First-principles data

formula; symmetry; functional; remark; ΔH_mix relative to Cs4TlCl5 (I4) and Cs4TlI5 (I4) [meV atom⁻¹]
Cl2 Cs4 I3 Tl1; P1; LDA; doubtful: it includes the strain energy of another functional's geometry; 16.75